Within HSE06+SOC, orthorhombic CuYSrTe₂S (Cmcm) is found to have an undoped conductivity σ divided by scattering time τ at 600 K of 0.00013 ×10¹⁸ per Ω m s and an undoped conductivity σ divided by scattering time τ at 900 K of 0.0074 ×10¹⁸ per Ω m s. LaPdP (P63/mmc) was studied in HSE06+SOC, where its undoped conductivity σ divided by scattering time τ at 300 K equals 57 ×10¹⁸ per Ω m s, its undoped conductivity σ divided by scattering time τ at 600 K equals 58 ×10¹⁸ per Ω m s and its undoped conductivity σ divided by scattering time τ at 900 K equals 62 ×10¹⁸ per Ω m s. orthorhombic Pt₃MgO₆ (Cmmm) was studied in r²SCAN+SOC (remark: The undoped crystal's own electrons and holes change the coefficient by 10 μV/K or more up to 10¹⁹ per cm³ at 600 K and up to 10²⁰ at 900 K, and the second set's often at heavier doping and lower temperature too. Those values hang on the gap, and on giving electrons and holes the same relaxation time. r2SCAN usually makes a gap too narrow. HSE06 gives these bands a gap of 1.21 eV), where its c-axis electrical conductivity per relaxation time σ/τ of the undoped material at 300 K equals 0.0028 ×10¹⁸ per Ω m s, its c-axis electrical conductivity per relaxation time σ/τ of the undoped material at 600 K equals 0.83 ×10¹⁸ per Ω m s and its c-axis electrical conductivity per relaxation time σ/τ of the undoped material at 900 K equals 6.3 ×10¹⁸ per Ω m s. TaRhSn (F-43m) was studied in r²SCAN+SOC (remark: The undoped crystal's own electrons and holes change the coefficient by 10 μV/K or more up to 10¹⁸ per cm³ at 900 K, and the second set's often at heavier doping and lower temperature too. Those values hang on the gap, and on giving electrons and holes the same relaxation time. HSE06 gives these bands a gap of 1.45 eV), where its undoped conductivity σ divided by scattering time τ at 600 K equals 0.00024 ×10¹⁸ per Ω m s and its undoped conductivity σ divided by scattering time τ at 900 K equals 0.018 ×10¹⁸ per Ω m s. tetragonal Zn₂TeSe (P4̄m2) was studied in r²SCAN+SOC, where its undoped conductivity σ divided by scattering time τ at 900 K equals 0.0012 ×10¹⁸ per Ω m s. Within r²SCAN+SOC, orthorhombic K₂GeAs₂ (Ibam) (remark: The undoped crystal's own electrons and holes change the coefficient by 10 μV/K or more up to 10¹⁸ per cm³ at 900 K, and the second set's often at heavier doping and lower temperature too. Those values hang on the gap, and on giving electrons and holes the same relaxation time. r2SCAN usually makes a gap too narrow. HSE06 gives these bands a gap of 1.58 eV) is found to have an undoped conductivity σ divided by scattering time τ at 600 K of 0.00016 ×10¹⁸ per Ω m s and an undoped conductivity σ divided by scattering time τ at 900 K of 0.011 ×10¹⁸ per Ω m s. gamma-In₂Se₃ (P6₁) was studied in r²SCAN+SOC, where its undoped conductivity σ divided by scattering time τ at 900 K equals 0.00073 ×10¹⁸ per Ω m s. monoclinic Ba₂SiP₂ (P2₁/c) was studied in HSE06+SOC, where its undoped conductivity σ divided by scattering time τ at 600 K equals 0.0019 ×10¹⁸ per Ω m s and its undoped conductivity σ divided by scattering time τ at 900 K equals 0.048 ×10¹⁸ per Ω m s.